First-principles data

Y2Ru2GeSi (space group No. 31); RPBE (remark: doubtful: it includes the strain energy of another functional's geometry); formation energy -0.74 eV/atom
ordered Si0.5Ge0.5 (space group No. 8); GGA-PBEsol; formation energy 0.01 eV/atom